Simulation summary

Zn2Sn3Mg3O8 (P4mm) was studied in DFT (LDA), where its calculated direct band gap equals 1.378 eV.
PbAgSeI (R3m) (on the lattice of NaPbSeI) was studied in DFT-HSE06, where its calculated direct band gap equals 2.307 eV.
Al7PAs4Sb2 (R3m) (on the lattice of Ga7PAs4Sb2) was studied in r²SCAN0+SOC, where its calculated direct band gap equals 2.195 eV.
Within DD-RSH-CAM, Sr2P2O7 (C2/m) is found to have a calculated direct band gap of 9.598 eV.
Within DFT-HSE06, AlBP2 (P-4m2) (-0.5% uniaxial strain along [110]) is found to have a calculated direct band gap of 1.538 eV.
Within DFT-HSE06, stannite SnZnAg2S4 (+0.5% biaxial strain in the (110) plane) is found to have a calculated direct band gap of 1.383 eV, an elastic strain energy of 0.370 meV atom⁻¹ and an average in-plane normal stress (+ tensile, − compressive) of 0.514 GPa.
Al2Ga4Sb3As3 (P-4m2) was studied in DFT-PBEsol (remark: doubtful: the gap is so narrow that the bands may be crossed or inverted), where its calculated direct band gap equals 0.144 eV.
Within r²SCANh, Be3Mg3Se4Te2 (P3m1) is found to have a calculated direct band gap of 2.369 eV.
Within M06-SX, Ge3N4 (I-43d) is found to have a calculated direct band gap of 4.071 eV.
Within RS-DDH, sulvanite-type Cu3VTe4 (P-43m) is found to have a calculated direct band gap of 1.354 eV.
HgMgS2 (R-3m) (at 6 GPa) was studied in GLLB-SC, where its calculated direct band gap equals 3.092 eV.
Within DFT-HSE06, Mg2Cd4STe5 (P3m1) is found to have a calculated direct band gap of 1.702 eV and a reciprocal of the direction-averaged inverse hole effective mass of 0.327 m₀.